{"formula": "lone Cr adatom at a step of Ir(100) whose edge runs along a close-packed row", "xc": "transition-state theory on r²SCAN+rVV10", "remark": "this method missed its lab check on barriers", "rate constant k(25 °C) per path for terrace hops [s⁻¹]": 0.23, "rate constant k(100 °C) per path for terrace hops [s⁻¹]": 110, "rate constant k(250 °C) per path for terrace hops [s⁻¹]": 120000, "rate constant k(400 °C) per path for terrace hops [s⁻¹]": 5.8e+06}
{"formula": "O2 adsorbed on hydroxylated tetragonal SrTiO3(001), SrO-ended, with 3.3 OH that bridge two Sr and 3.3 lattice OH per nm²", "case": "coverage 0.83 per nm², intact", "xc": "RPBE-D3//r²SCAN+rVV10", "remark": "not checked against measurements; the real surface's reconstruction is left out; the surface is metastable, as it has a lower form", "adsorption energy (negative if bound) [eV]": -0.10}
{"formula": "adlayer of atomic O on Al/Cu-terminated η2-CuAl(001) (axes b < c < a)", "case": "periodic surface cell of 1.23 square nanometres", "xc": "rev-vdW-DF2", "remark": "the surface itself rearranges; lies above a mixture of thinner and denser layers in rev-vdW-DF2", "φ (coverage 4.1 nm⁻²) [eV]": 4.59, "mean Bader charge per adsorbate at 4.1 per nm² [e]": -1.64}
{"formula": "free-standing wurtzite (P6_3mc) GaN(0001) slab with 6 cation layers", "case": "2×2 periodicity, ion pairs adsorbed at 1 per 35 Å², OH⁻ on the positive side and H⁺ on the negative side", "xc": "r²SCAN on r²SCAN+rVV10 geometries", "remark": "not checked against measurements; unsure, as the film's gap is nearly or fully closed in r2SCAN+rVV10; without spin, though a triplet is lower in r2SCAN+rVV10; includes the effect of the field from its faces' net charge; it may have no barrier to the lower form; only metastable", "slab energy in excess of the bulk crystal and free H2O at 0 K, divided by the total area of both surfaces [J m⁻²]": 2.160, "excess energy over bulk wurtzite (space group P63mc) and isolated H2O at 0 K [meV per cation]": 394.7, "total-energy change per pair of compensating surface charges, relative to the bare film, with H2O consumed (negative if favored) [eV]": -4.984}
{"formula": "4H-silicon carbide", "case": "vanadium atom occupying a Si lattice site, 4H polytype, charge -1, spin 1, on the quasi-cubic site of Si, about C3v symmetry, nucleus: Si with 4 C at 1.85 to 1.91 Å, 3.14 Å from the atom with the most spin, mean of 3 alike", "xc": "r²SCAN on HSE06 geometries", "remark": "the isotropic part lacks core polarization", "Si-29 contact hyperfine constant [MHz]": -17.3, "axial spin-dipolar term b of the ²⁹Si A-tensor (A∥ = a_iso + 2b) [MHz]": -0.84}
{"formula": "thermal ALD of TiN on N/Ti-terminated TiN(100) from Ti(N(CH3)2)3Cp, then NH3", "case": "doses: 10 Pa for 2 s then 100 Pa for 10 s, with 5 s purges", "xc": "a mean-field microkinetic model on optB88-vdW//rev-vdW-DF2 (worse than guessing on published processes)", "remark": "this model missed its lab check; the model lacks some of a nitride's states, so a lack of growth may be false; growth from the precursor alone may be false; the model has no sink for the precursor's carbon, so any that stays limits growth; unlimited, CVD-like growth from an endless supply of gas, with solid C favoured", "net GPC (N, 400 °C) [atoms/nm²]": 1.5, "net GPC (Ti, 400 °C) [atoms/nm²]": 1.5}
{"formula": "Ge(100)-(2×1):H with one H per dimer atom", "case": "etch step (*Ge)2(*GeH)Ge(CH3) + HF(g) → (*Ge)2GeF(CH3) + *GeH2 (HF breaking the Ge-Ge dimer bond), lateral cell size: 1.28 nm²", "xc": "transition-state theory on rev-vdW-DF2//r²SCAN+rVV10", "remark": "r2SCAN+rVV10 missed its lab check on barriers", "base-10 logarithm of the reaction rate in s⁻¹ per unoccupied site, starting from the gaseous reactant at 1 Torr and 25 °C": -14.0, "base-10 logarithm of the reaction rate in s⁻¹ per unoccupied site, starting from the gaseous reactant at 1 Torr and 250 °C": -6.7, "base-10 logarithm of the reaction rate in s⁻¹ per unoccupied site, starting from the gaseous reactant at 1 Torr and 600 °C": -2.7, "log₁₀[k(25 °C)/s⁻¹] for reaction from the adsorbed complex": -7.8, "log₁₀[k(250 °C)/s⁻¹] for reaction from the adsorbed complex": 0.6}
{"formula": "aluminum nitride", "case": "complex of a Mg atom occupying an Al lattice site and a Be atom occupying an Al lattice site, charge 0, spin 1, about C1 symmetry, nucleus: Al with 4 N at 1.83 to 1.89 Å, 1.89 Å from the atom with the most spin", "xc": "r²SCAN on HSE06 geometries", "N↑ − N↓ in the atom's Voronoi cell [electrons]": -0.004}
{"formula": "180° ferroelectric domain wall parallel to (010) in the polar orthorhombic (Pca2_1) phase of Hf0.5Zr0.5O2", "case": "with the tetragonal pattern reversed and the polar layers in register, which is locally Pbca, cations ordered in planes that alternate along a", "xc": "HSE06 on r²SCAN+rVV10 geometries", "remark": "not checked against measurements", "σ_DW [mJ/m²]": -12}
{"formula": "Mo substituting for Co at the coincidence interface of Si-terminated CoSi2(111) with two sheets of graphene", "case": "substituting for Co 2.0 Å from the interface plane, one solute atom per 1.10 nm², matched at 3:7 surface cells, rotated by 10.9°, graphene strained by 0.1% and 0.1%", "xc": "r²SCAN+rVV10", "remark": "not checked against measurements; an idealized interface, with no sites tried inside the graphene; a lower, rearranged form isn't counted", "segregation energy from its most stable form, off the lattice sites beside an empty Co site, in bulk CoSi2 (negative if bound) [eV]": -0.68}
{"formula": "hydroxylated wurtzite ZnO(0001) with a bridging OH density of 5.6 × 10¹⁴ cm⁻²", "case": "Cl atom (in ClF2; bonded to 2 F, and to O of the surface) of reacted ClF3 (split into ClF2 (on O and Zn) and F (on Zn)), surface coverage 0.92 nm⁻²", "xc": "r²SCAN ΔSCF on r²SCAN+rVV10 geometries", "remark": "not checked against measurements; the slab has an unscreened polarization field; other products may be lower; less sure, as electrons probably drifted into a level that the hole pulls down", "chlorine 2p3/2 core-electron binding energy shift (ΔCEBE) from Cl bonded to 3 F in gaseous ClF3 [eV]": -6.22, "screening contribution to the Cl 2p3/2 binding energy shift with respect to Cl bound to 3 F atoms in gaseous ClF3 [eV]": -3.24}
{"formula": "CaF2", "sg": "Fm-3m", "case": "Ni migration by the interstitial mechanism, path: the lowest for long-range travel, charge 0", "xc": "DFT-HSE06", "remark": "not checked against measurements", "ΔP_min, lowest principal value of the transition-state elastic dipole tensor less the orientational average of the ground-state one (P > 0 for expansion) [eV]": -8.3, "middle eigenvalue of ΔP = P_saddle − ⟨P_ground state⟩, with ⟨ ⟩ the average over orientations (positive for lattice expansion) [eV]": -5.5, "largest principal value of the saddle-point elastic dipole tensor relative to the orientationally averaged ground-state dipole tensor (positive for lattice expansion) [eV]": -3.0}
{"formula": "hydroxylated m-HfO2(-111) slab with 2.3 singly coordinated and 2.3 bridge-bonded OH groups per nm² of surface", "case": "Cl atom (in Cl2OV; bonded to V, and to Hf of the surface) of the adsorbed product of the step O-H* + VOCl3 → O-VOCl2* + HCl, surface coverage 0.76 nm⁻²", "xc": "PBEsol ΔSCF on r²SCAN+rVV10 geometries", "remark": "not checked against measurements; the product may have lower forms", "Cl 2p3/2 core-electron binding energy shift (ΔCEBE) relative to Cl bound to V in an isolated VOCl3 molecule [eV]": -2.43}
{"formula": "α-cristobalite SiO2(101) with 4.9 single silanols per nm²", "case": "surface O atom (bonded to Si, and to Hf of the adsorbate; 0.3 Å below the adsorbate-free surface's top heavy atom) beside the adsorbed product of the step O-HfCl3* + AcOH → O-HfCl2(OAc)* + HCl (earlier: HfCl4 binds at O-H and loses Cl as HCl), coverage 0.61 per nm²", "xc": "HSE06 ΔSCF on r²SCAN+rVV10 geometries", "remark": "its lab check passed, but had no case like this; the product may have lower forms", "O 1s core-level binding energy (CLBE, from the surface's pre-adsorption vacuum level, aligned to one measured peak) [eV]": 537.08, "ΔBE(O 1s) vs. the substrate peak [eV]": -0.88}
{"formula": "tetragonal intermetallic Al3Hf", "sg": "I4/mmm", "case": "suspended (112)-oriented film, 0.47 nm in thickness,, D0_22 structure, 2 atomic layers thick", "xc": "PBEsol on rescaled r²SCAN geometries", "remark": "this method missed its lab check on elements' work functions", "WF [eV]": 4.16}
{"formula": "perovskite BaZrO3 with 1 Mg for Ba in 8 formula units", "case": "stress-free, space group Amm2, pseudocubic axes a ≤ b ≤ c", "xc": "r²SCAN+rVV10", "remark": "not checked against measurements; includes local shifts around the defects", "mean polar off-centring of zirconium along the a axis [angstrom]": 0.000, "average polar displacement of Zr along b [angstrom]": 0.062, "polar displacement parallel to c averaged over zirconium sites [angstrom]": 0.062}